Simulation summary

compound; system; functional; remark; standard deviation of the site distribution of vertical levels for the -2 to -3 transition, referenced to the valence band top [eV]
O0.7143Ta0.2857 glass; Fe incorporated on the Ta site; hybrid DFT (HSE06); "this method missed its lab check; a learned potential made the glass; often inside a band"; 0.44